r²SCAN with HSE06 band edges run on 10H-ZnS, zinc self-interstitial (remark: further charges may be stable) finished: charge-state transition level (+/2+) referenced to the VBM = 2.24 eV, charge-state transition level (+/2+) under the CBM = 1.14 eV, charge-state transition level (0/+) referenced to the VBM = 2.38 eV, charge-state transition level (0/+) under the CBM = 1.00 eV
r²SCAN with HSE06 band edges run on defect chalcopyrite ZnGa2Se4 [I-4], interstitial Ga finished: number of unpaired electrons (q = +3) = 0.00, number of unpaired electrons (q = +1) = 0.00, number of unpaired electrons (q = 0) = 1
r²SCAN+rVV10 with HSE06 band edges run on ordered Cd0.75Zn0.25Te [P-43m], vanadium-on-zinc substitution finished: ZPL (e⁻ capture at q = +1) = 0.87 eV, Franck–Condon relaxation energy on electron trapping by the +1 charge state = 0.25 eV, avg. phonon energy (e⁻ capture at q = +1) = 15 meV, lower bound on the Huang–Rhys factor S for electron capture in charge state +1 = 16.2, classical barrier height E_b for radiationless electron capture at defect charge +1 = 0.39 eV, PL band maximum ħω_max for radiative capture of a CBM electron in charge state +1 = 0.62 eV
r²SCAN with HSE06 band edges run on AgCuS [Pnma], phosphorus-on-sulfur substitution, growth conditions giving the lowest defect formation energy finished: ΔE_f(q = 0) with the Fermi energy at the VBM = 1.73 eV, ΔE_f(q = -1) with the Fermi energy at the VBM = 1.77 eV
r²SCAN with HSE06 band edges run on orthorhombic AgAlO2, strontium-on-silver substitution, in equilibrium with the host's decomposition products finished: formation energy (E_F = E_g/2) = 0.67 eV
HSE06 hybrid DFT run on kyanite-type Al2GeO5, aluminum on the germanium site, 2i Wyckoff site with reduced coordinates (0.31, 0.29, 0.67) (remark: further charges may be stable) finished: charge-state transition level (-/0) referenced to the VBM = 0.98 eV, charge-state transition level (-/0) under the CBM = 5.06 eV
r2SCAN meta-GGA run on FeNi2 [C2/m], (001) slab, outermost layer Ni, subsurface Fe finished: work function φ = 4.28 eV
r²SCAN with HSE06 band edges run on CdSbS2Cl [Pnma], tin-on-antimony substitution, growth conditions giving the lowest defect formation energy (remark: further charges may be stable) finished: ΔE_f(q = +1) with the Fermi energy at the VBM = -0.23 eV, ΔE_f(q = -1) with the Fermi energy at the VBM = 1.56 eV
r²SCAN+rVV10 with HSE06 band edges run on ordered Mg0.5Cd0.5Te [P-4m2], tellurium monovacancy, growth conditions giving the lowest defect formation energy (remark: further charges may be stable) finished: ΔE_f(q = +2) with the Fermi energy at the VBM = 0.02 eV, ΔE_f(q = +1) with the Fermi energy at the VBM = 1.53 eV, ΔE_f(q = 0) with the Fermi energy at the VBM = 2.12 eV, ΔE_f(q = -1) with the Fermi energy at the VBM = 4.30 eV, ΔE_f(q = -2) with the Fermi energy at the VBM = 6.43 eV
r²SCAN with HSE06 band edges run on ordered In1.5Ga0.5O3 [Ia-3], oxygen self-interstitial finished: charge-state transition level (0/+) referenced to the VBM = 0.92 eV, charge-state transition level (0/+) under the CBM = 1.82 eV, charge-state transition level (2-/0) referenced to the VBM = 1.99 eV, charge-state transition level (2-/0) under the CBM = 0.76 eV
r²SCAN with HSE06 band edges run on alpha-Si3N4 [P31c], Al on Si's site, site 6c at 0.09 0.83 0.29 (remark: further charges may be stable) finished: number of unpaired electrons (q = 0) = 1, number of unpaired electrons (q = -1) = 0.00
r²SCAN+U run on Sr3NiRhO6 [R-3c], neutral nickel monovacancy, Ni-rich finished: E_f = 2.08 eV
HSE06 hybrid DFT run on baddeleyite-type HfO2, zirconium-on-hafnium substitution neighboring a magnesium-on-hafnium substitution finished: total magnetic moment in charge state 0 = 0 μB, total magnetic moment in charge state -2 = 0 μB
r2SCAN meta-GGA run on double perovskite Ba2ZnMoO6, (100) slab, outermost layer half a plane of Ba, subsurface O finished: height of occupied surface states above the valence-band maximum (VBM) = 0.23 eV, direction-averaged surface stress (tensile positive) = 0.5 N/m
r2SCAN meta-GGA run on Sc2PtCuGa4 [Amm2], (102) slab, outermost layer half a plane of Sc, subsurface 2 Ga and, on the other side, outermost layer half a plane of Sc, subsurface Sc and Ga finished: average surface energy of the two slab faces = 1.54 J/m^2, directionally averaged mean tensile surface stress f = 1.4 N/m
r2SCAN meta-GGA run on fluorite-type CoSi2 [Fm-3m], isolated Sn impurity (remark: it replaces Si) finished: heat of solution ΔH_sol at the solubility limit = 1.59 eV, volume change = 10.3 Å³ per solute atom
r2SCAN meta-GGA run on LaNiSi2 [Cmcm], neutral lanthanum monovacancy, La-rich finished: E_f = 4.92 eV
r²SCAN+rVV10 with HSE06 band edges run on MgGeTe2 [R-3m], Mg vacancy, in the growth that favours it most (remark: Its formation energy is below zero at every Fermi level, so either the crystal takes up this defect in bulk, or a competing phase that would limit it isn't listed) finished: ΔE_f(q = 0) with the Fermi energy at the VBM = -0.26 eV, ΔE_f(q = -1) with the Fermi energy at the VBM = -0.26 eV, ΔE_f(q = -2) with the Fermi energy at the VBM = -0.26 eV
r²SCAN with HSE06 band edges run on CuInSiS4 [I-4], nickel-on-copper substitution finished: number of unpaired electrons (q = +1) = 2, number of unpaired electrons (q = 0) = 1, number of unpaired electrons (q = -1) = 0.00
PBE0 run on InGaZnO4 [P2/m], tungsten-on-indium substitution neighboring a tin-on-gallium substitution, atomically ordered alloy (remark: Sn_Ga–W_In(+3) can rearrange into a lower defect) finished: complex binding energy for Sn_Ga^{+} + W_In^{2+} ⇌ (Sn_Ga-W_In)^{3+} (positive = bound) = -0.55 eV
r2SCAN meta-GGA run on La4Ni2Zn3 [P2/m], (10-1) slab, outermost layer Ni, subsurface La finished: work function φ = 2.79 eV
r²SCAN with HSE06 band edges run on Ruddlesden–Popper BaLa2In2O7, oxygen monovacancy, Wyckoff position 8j (0.31, 0.31, 0.29) (remark: further charges may be stable) finished: charge-state transition level (+/2+) referenced to the VBM = 2.79 eV, charge-state transition level (+/2+) under the CBM = 1.29 eV, charge-state transition level (0/+) referenced to the VBM = 3.30 eV, charge-state transition level (0/+) under the CBM = 0.78 eV
r2SCAN meta-GGA run on cubic Laves phase LaAl2, (100) slab, outermost layer half a plane of La, subsurface 2 Al finished: work function φ = 2.85 eV
HSE06 hybrid DFT run on CaZnFe(AsO4)2(O2) [P-1], (010) surface, ending in Ca (out of CaFe) over O, from the bulk band edges finished: conduction band minimum below the vacuum level = 4.38 eV